Simulation summary

With r2SCAN+rVV10, we obtain for cubic Ba$_{3}$RhBi in Pm$\bar{3}$m, cubic an electron occupation of the 5p subshell per barium atom of 5.9, a barycentre of the filled part of the Ba 5p band referenced to the Fermi energy of -14.01 eV, an electron occupation of the 4d subshell per rhodium atom of 9.1, a barycentre of the filled part of the Rh 4d band referenced to the Fermi energy of -2.35 eV, an electron occupation of the 6s subshell per bismuth atom of 1.9 and a barycentre of the filled part of the Bi 6s band referenced to the Fermi energy of -9.95 eV.
With r²SCAN, we obtain for Cs2RbRhF6 in Fm-3m an electron occupation of the 5p subshell per cesium atom of 5.9, a Cs 5p-band center vs. VBM (occupied states) of -7.46 eV, an electron occupation of the 4p subshell per rubidium atom of 5.9, a Rb 4p-band center vs. VBM (occupied states) of -9.68 eV, an electron occupation of the 4d subshell per rhodium atom of 7.1 and a Rh 4d-band center vs. VBM (occupied states) of -1.73 eV.
Calculations on monoclinic V$_{3}$O$_{4}$F$_{2}$ in Pc, monoclinic with r2SCAN+U yield an electron occupation of the 3d subshell per vanadium atom of 3.0, a V 3d-band center vs. VBM (occupied states) of -2.93 eV, an electron occupation of the 2p subshell per oxygen atom of 4.9, an O 2p-band center vs. VBM (occupied states) of -4.39 eV, an electron occupation of the 2p subshell per fluorine atom of 5.6 and a F 2p-band center vs. VBM (occupied states) of -6.47 eV.
Calculations on triclinic VO(SO$_{4}$)·6H$_{2}$O in P$\bar{1}$, triclinic with r2SCAN+U+rVV10 yield an electron occupation of the 3d subshell per vanadium atom of 3.0, a V 3d-band center vs. VBM (occupied states) of -2.91 eV, an electron occupation of the 1s subshell per hydrogen atom of 0.4, a H 1s-band center vs. VBM (occupied states) of -8.16 eV, an electron occupation of the 3p subshell per sulfur atom of 1.2 and a S 3p-band center vs. VBM (occupied states) of -6.86 eV.
With r²SCAN, we obtain for orthorhombic SrLu$_{2}$S$_{4}$ in Pnma, orthorhombic an electron occupation of the 5d subshell per lutetium atom of 1.9, an electron occupation of the 4f subshell per lutetium atom of 14, a Lu 4f-band center vs. VBM (occupied states) of -3.83 eV, an electron occupation of the 3p subshell per sulfur atom of 4.9 and a S 3p-band center vs. VBM (occupied states) of -2.01 eV.
Calculations on Bi2TeS5 in Cmcm with r2SCAN+rVV10 yield an electron occupation of the 6s subshell per bismuth atom of 1.9, a Bi 6s-band center vs. VBM (occupied states) of -10.02 eV, an electron occupation of the 6p subshell per bismuth atom of 2.2, an electron occupation of the 5s subshell per tellurium atom of 1.9, a Te 5s-band center vs. VBM (occupied states) of -11.60 eV and an electron occupation of the 5p subshell per tellurium atom of 3.1.
With r²SCAN, we obtain for tetragonal BaNi$_{2}$AsP in I4mm, tetragonal an electron occupation of the 4p subshell per arsenic atom of 4.1, a barycentre of the filled part of the As 4p band referenced to the Fermi energy of -3.72 eV, an electron occupation of the 3p subshell per phosphorus atom of 4.1 and a barycentre of the filled part of the P 3p band referenced to the Fermi energy of -3.98 eV.
With r²SCAN, we obtain for Hf(O2)(SO4) in Pnma an electron occupation of the 5d subshell per hafnium atom of 1.6, a Hf 5d-band center vs. VBM (occupied states) of -5.51 eV, an electron occupation of the 3p subshell per sulfur atom of 1.2, a S 3p-band center vs. VBM (occupied states) of -8.01 eV, an electron occupation of the 2p subshell per oxygen atom of 4.7 and an O 2p-band center vs. VBM (occupied states) of -4.41 eV.
With r²SCAN, we obtain for triclinic CaMg$_{3}$Si$_{3}$O$_{10}$ in P$\bar{1}$, triclinic an electron occupation of the 3p subshell per silicon atom of 0.9, a Si 3p-band center vs. VBM (occupied states) of -5.89 eV, an electron occupation of the 2p subshell per oxygen atom of 5.3 and an O 2p-band center vs. VBM (occupied states) of -3.80 eV.
Calculations on orthorhombic Ca$_{2}$Ag$_{4}$Al$_{5}$ in Immm, orthorhombic with r²SCAN yield an electron occupation of the 4d subshell per silver atom of 9.8, a barycentre of the filled part of the Ag 4d band referenced to the Fermi energy of -5.60 eV, an electron occupation of the 3p subshell per aluminum atom of 2.7 and a barycentre of the filled part of the Al 3p band referenced to the Fermi energy of -2.88 eV.
With r2SCAN+U, we obtain for cubic cerium zirconate in Fd$\bar{3}$m, cubic an electron occupation of the 5d subshell per cerium atom of 1.1, a Ce 5d-band center vs. VBM (occupied states) of -4.92 eV, an electron occupation of the 4f subshell per cerium atom of 1.2, a Ce 4f-band center vs. VBM (occupied states) of -0.42 eV, an electron occupation of the 4d subshell per zirconium atom of 1.7 and a Zr 4d-band center vs. VBM (occupied states) of -5.30 eV.
Calculations on monoclinic InVTe$_{2}$O$_{8}$ in P2$_{1}$/c, monoclinic with r2SCAN+rVV10 yield an electron occupation of the 5s subshell per tellurium atom of 1.4, a Te 5s-band center vs. VBM (occupied states) of -7.91 eV, an electron occupation of the 5p subshell per tellurium atom of 1.8, a Te 5p-band center vs. VBM (occupied states) of -4.14 eV, an electron occupation of the 2p subshell per oxygen atom of 4.9 and an O 2p-band center vs. VBM (occupied states) of -2.47 eV.